Computed values

Task: estimate the r²SCAN result for Ca1 Os1 Si1 (P4/nmm, tetragonal).
Answer: formation energy -0.5 eV/atom

Q: What does PBE give for B2 Ir1 Os1 Y1 (Fdd2, orthorhombic)?
A: The formation energy is -0.6 eV/atom.

Q: What does r²SCAN give for Cu1 K1 Se3 Ti1 (Cmcm, orthorhombic)?
A: The formation energy is -1.1 eV/atom.

Q: What does r²SCAN+rVV10 give for Ag1 Fe1 I4 (I-42m, tetragonal)?
A: The formation energy is -0.3 eV/atom.

Q: What does r²SCAN give for Al1 Fe4 Li1 O8 (R3m, rhombohedral)?
A: The formation energy is -2.0 eV/atom.

Q: What does PBE give for Cu1 Li6 Si2 (P3m1, trigonal)?
A: The formation energy is -0.2 eV/atom.

Q: What does r²SCAN+U give for Mn1 Nd2 O6 Pd1 (P2_1/c, monoclinic)?
A: The formation energy is -2.6 eV/atom.

Q: What does r²SCAN give for AcCuS2 (Pnma)?
A: The formation energy is -1.7 eV/atom.

Task: estimate the r²SCAN result for Cu1 Li3 S2 (Ibam, orthorhombic).
Answer: formation energy -1.2 eV/atom

Task: estimate the r²SCAN result for LiMgAs (F-43m).
Answer: formation energy -0.6 eV/atom

Q: What does PBE give for FeVMoO7 (Pm)?
A: The formation energy is -1.9 eV/atom.

Q: What does r²SCAN+rVV10 give for C2 Ca1 N2 Ni1 (P2_1/m, monoclinic)?
A: The formation energy is -0.4 eV/atom.

Q: What does PBE give for Ba1 S3 Sn1 (Pnma, orthorhombic)?
A: The formation energy is -1.1 eV/atom.

Q: What does r²SCAN+rVV10 give for As1 Te1 Th1 (I4/mmm, tetragonal)?
A: The formation energy is -1.4 eV/atom.

Task: estimate the r²SCAN+rVV10 result for Br2 I2 Si1 Sr4 (C2/m, monoclinic).
Answer: formation energy -1.6 eV/atom

Q: What does r²SCAN give for Ir1 Li2 Si3 (P6_3/mmc, hexagonal)?
A: The formation energy is -0.5 eV/atom.

Q: What does PBE give for Br1 Zr1 (C2/m, monoclinic)?
A: The formation energy is -0.9 eV/atom.

Task: estimate the r²SCAN result for F6 Lu1 Rb3 (P2_1/c, monoclinic).
Answer: formation energy -3.5 eV/atom

Task: estimate the LAK result for Ba2 P2 Zn1 (Ibam, orthorhombic).
Answer: formation energy -1.1 eV/atom

Q: What does r²SCAN give for Zr2Cr3Si3H (P4/nmm)?
A: The formation energy is -0.5 eV/atom.

Task: estimate the r²SCAN result for ThCr2Si2-type BaRu2As2.
Answer: formation energy -0.8 eV/atom

Q: What does r²SCAN+rVV10 give for La1 O2 Rb1 (R-3m, rhombohedral)?
A: The formation energy is -2.9 eV/atom.

Q: What does r²SCAN give for Ca1 Gd2 N1 Tl1 (Imma, orthorhombic)?
A: The formation energy is -1.0 eV/atom.

Q: What does PBE give for rock-salt NbC (Fm-3m, cubic)?
A: The formation energy is -0.5 eV/atom.
Experiment gives NbC (Fm-3m) a formation enthalpy of -134.9 kJ/mol (298 K).